Simulation summary

[r²SCAN] MgZr2Ni (#99): real part of the dielectric function at 633 nm = -6.1, imaginary part of the dielectric function at 633 nm = 25
[r²SCAN] Gd2Au (#62), recoil-free γ-ray resonance absorption by gadolinium-155: mean IS (vs. SmPd3 source) = 0.16 mm/s
[r²SCAN+rVV10] Gd2GeAt2 (#164): n(Gd 5d) per atom summed over filled states = 1.9, gadolinium 5d band centre (filled states only, valence band top at zero) = -2.17 eV, n(Gd 4f) per atom summed over filled states = 7.1, gadolinium 4f band centre (filled states only, valence band top at zero) = -5.27 eV, n(Ge 4s) per atom summed over filled states = 1.4, germanium 4s band centre (filled states only, valence band top at zero) = -7.47 eV
[r²SCAN] Ti5MnRu4 (#123), recoil-free γ-ray resonance absorption by ruthenium-99: average isomer shift relative to Ru metal = 0.05 mm/s
[r²SCAN+rVV10] C18H19N (#5): ΔEf = -0.03 eV per atom
[HSE] BaNbAsO6 (P312): calculated direct band gap = 3.71 eV, calculated band-gap energy (incl. SOC) = 3.70 eV
[r²SCAN] RhIr3ZnB3 (#47): average QTAIM charge of Rh = -0.32 e, average QTAIM charge of Ir = -0.33 e, average QTAIM charge of Zn = 0.54 e, average QTAIM charge of B = 0.26 e
[r²SCAN] Ca3ScIn4 (#123): n(Sc 3d) per atom summed over filled states = 1.8, mean energy of the filled scandium 3d states measured from the Fermi level = -1.60 eV, n(In 5s) per atom summed over filled states = 1.5, mean energy of the filled indium 5s states measured from the Fermi level = -5.45 eV, n(In 5p) per atom summed over filled states = 2.7, mean energy of the filled indium 5p states measured from the Fermi level = -1.85 eV
[r²SCAN] TaNb2 (#139): atomic volume = 18.0 Å³ per atom
[r²SCAN] In8Se (#139): ωp = 5.72 eV, √⟨v_F²⟩ = 8.58 ×10⁵ m/s, ρ·λ = 14.0 ×10⁻¹⁶ Ω m², plasma frequency along the direction where it is lowest = 5.44 eV, maximum Drude plasma frequency = 6.24 eV, product of resistivity and electron mean free path along the most favourable axis = 11.8 ×10⁻¹⁶ Ω m²
[r²SCAN] Sc2Mg2CuAgAu2 (#115): calculated VBM–CBM gap = 0.00 eV
[r²SCAN+rVV10 shifted to the HSE06 gap] C6H6N6O3 (#11): long-wavelength refractive index = 1.80, electronic contribution to the dielectric constant = 3.25, refractive index at 589 nm = 1.88, long-wavelength birefringence = 0.530, birefringence at a wavelength of 589 nm = 0.651, Abbe number = 12
[r²SCAN+rVV10] Ba6Sb2PN (#14): density-of-states mass of conduction electrons = 0.76 mₑ, 300 K effective density of conduction-band states NC = 1.7e+19 cm⁻³, gap to the next-higher conduction band = 0.19 eV, effective hole mass = 0.93 mₑ, m*_DOS,h = 1.6 mₑ, effective valence band density of states (300 K) = 4.9e+19 cm⁻³
[r²SCAN] ScTi3Sn2C2 (#156): absorption cross section per unit volume of a small sphere in water from 400 to 700 nm = 13 μm²/μm³, absorption cross section per unit volume of a small sphere in water from 700 to 1350 nm = 5.8 μm²/μm³
[r²SCAN] CrFe5Al2 (#139): site-resolved magnetic moment (Cr) = -2.62 Bohr magnetons, site-resolved magnetic moment (Al) = -0.08 Bohr magnetons
[r²SCAN+rVV10] C20H20N10NiO2S4 (#2): Ni–S nearest-neighbor distance = 2.15 angstrom